Computed values

Compound, Space group, Case, Functional, Remark, Electron affinity [eV]
InNbO₃, -, 2D sheet, MS0, -, 3.07
SrAuP, P-6m2, "(11-20) surface, 8.5 Å film", DFT (r2SCAN), -, 3.09
As₄S₃Te₃, Cm, "2D sheet, 1L", HSE06@PBE, doubtful, 4.86
Bi2Te2Se, P21/m, "(010) surface, 8.7 Å film", TM, "doubtful: the cells may differ in a second way, such as a distortion that only some of them made, so their differences needn't come from the stated change", 4.56
Al3As2Sb, Pmn21, "(100) surface, 12.4 Å film", rVV10, -, 4.26
MgSn₂As₂, -, "(112̄0) thin film, approximately 8 Å thick, indexed in the ordered unit cell, with Ge on the outermost Sn sites", hybrid DFT (HSE06), -, 4.56
CaZrP₂, R3m, "(112̄0)-oriented surface, film thickness 7.6 Å", DFT (PBEsol), -, 3.71
InGa₃BP₅, R3m, "(112̄0)-oriented surface, film thickness 3.8 Å", DFT (PBEsol), -, 3.90
Bi₄Sb₂S₂Te₇, P1, "2D sheet, N = 2 layers", TASK, doubtful, 4.46
BeZn₃Te₄, I4̄2m, "(100)-oriented surface, film thickness 14.9 Å", TM, -, 4.34
KClF₂, R3̄m, "(112̄0)-oriented surface, film thickness 10.8 Å", DFT (r2SCAN), -, 3.05
GaCl, C2/m, "2D sheet, N = 3 layers", DFT (LDA), -, 4.41
K₃OBr, P4/mbm, "(100)-oriented surface, film thickness 14.5 Å", hybrid DFT (HSE06), -, 0.71
InGa₄PAs₄, Imm2, "(010)-oriented surface, film thickness 6.0 Å", mTASK, -, 4.20
Sc₂AlNbO₇, Cm, "(010)-oriented surface, film thickness 4.4 Å", hybrid DFT (HSE06), -, 1.55
Li₆UO₆, R3̄m, "(101̄1)-oriented surface, film thickness 15.5 Å", hybrid DFT (HSE06), -, 1.59
ThSe2Cl2, C2/m, "sheet, 1 layer", HSE12, -, 3.50
AgP3O8, C2/m, "(110) surface, 8.2 Å film", HISS, -, 2.17
InGa₂N₂As, P3m1, "(112̄0)-oriented surface, film thickness 5.3 Å", DFT (PBEsol), -, 4.57
KAuCl₄, P2₁/c, "(001)-oriented surface, film thickness 6.0 Å", DFT (r2SCAN), -, 5.13
KNaMoO₂F₄, P4/nmm, "(100)-oriented surface, film thickness 12.0 Å", DFT (PBEsol), "doubtful: the cells may differ in a second way, such as a distortion that only some of them made, so their differences needn't come from the stated change", 4.09
PbTe₂, Pnnm, "(001)-oriented surface, film thickness 4.7 Å", rev-vdW-DF2, -, 3.83
YCuS₂, P2₁2₁2₁, "(001)-oriented surface, film thickness 18.5 Å", DFT (PBEsol), -, 4.49
TlGeI₃, Pnma, "(010)-oriented surface, film thickness 8.6 Å", hybrid DFT (HSE06), -, 3.06
Sr₂PtH₆, Cmce, "(110)-oriented surface, film thickness 5.1 Å", hybrid DFT (HSE06), -, 1.61
Rb₂PdI₆, Fm3̄m, "(111)-oriented surface, film thickness 12.8 Å", HSEsol, -, 5.31
Tl₂ZnSiTe₄, I4̄2m, "(100)-oriented surface, film thickness 8.3 Å", DFT (PBEsol), -, 4.59
NaAuC₂, P4/mmm, "(110)-oriented surface, film thickness 10.5 Å", DFT (PBEsol), -, 4.08
KCuSe, P6₃/mmc, "(112̄0)-oriented surface, film thickness 8.2 Å", DFT (r2SCAN), -, 2.16
GeO₂, C2/m, "(110)-oriented surface, film thickness 11.3 Å", SCAN+rVV10, -, 5.33
Zr₃Ti₂S₁₀, C2/m, "2D sheet, 1L", MS1, -, 5.51
SnZnS2, P63mc, "sheet, 1 layer", MS0, doubtful, 3.21